Simulation summary

Q: What does DFT-r2SCAN give for substitutional Ti on the vanadium site ($\mathrm{Ti_{V}}$) (4-fold site) in K$_3$V$_5$O$_{14}$ (P31m, trigonal) (1-in-10 replacement)?
A: The M$_{tot}$ per cell is 1 μ_B and the maximum spin magnetic moment on a single atom is 0.264 μ_B.

Q: What does DFT (LDA) give for substitutional Ge on the P site (GeP) (next to 4 Al) in In$_3$Al$_3$N$_4$P$_2$ (P1, triclinic) (1-in-4 replacement) (remark: doubtful)?
A: The M$_{tot}$ per cell is 0.196 μ_B and the maximum spin magnetic moment on a single atom is 0.084 μ_B.

Q: What does DFT-PBEsol give for substitutional vanadium on the Sn site in chalcopyrite ZnSnP$_2$ (I-42d, tetragonal) (1-in-8 replacement)?
A: The M$_{tot}$ per cell is 1 μ_B and the maximum spin magnetic moment on a single atom is 1.035 μ_B.

Task: estimate the DFT-r2SCAN result for neutral interstitial F ($\mathrm{F_{i}}$) in CsClF$_6$ (R-3, rhombohedral) (simulation box of 24 atoms).
Answer: M$_{tot}$ per cell 1 μ_B and maximum spin magnetic moment on a single atom 0.534 μ_B

Q: What does DFT-PBEsol give for V substituting for Te in a sheet of Te2SeO7 (1 in 8)?
A: The M$_{tot}$ per cell is 1 μ_B and the maximum spin magnetic moment on a single atom is 0.698 μ_B.

Task: estimate the DFT-PBEsol result for substitutional Ag on the Cd site (AgCd) in CdZn$_2$Se$_3$ (I-4m2, tetragonal) (1-in-5 replacement) (remark: doubtful: the moment doesn't fit the electron count, so bands are partly filled on this k-mesh).
Answer: M$_{tot}$ per cell 0.666 μ_B and maximum spin magnetic moment on a single atom 0.083 μ_B

Task: estimate the DFT-PBEsol result for substitutional Ni on the Sc site (NiSc) (site 2 of 2) in Sc$_2$S$_3$ (Fddd, orthorhombic) (1-in-16 replacement).
Answer: M$_{tot}$ per cell 1 μ_B and maximum spin magnetic moment on a single atom 0.632 μ_B

Task: estimate the DFT-PBEsol result for the neutral Al vacancy (VAl) (site 3 of 6) in Al$_3$PSb$_2$ (P3m1, trigonal) (simulation box of 36 atoms) (remark: doubtful).
Answer: M$_{tot}$ per cell 0.412 μ_B and maximum spin magnetic moment on a single atom 0.084 μ_B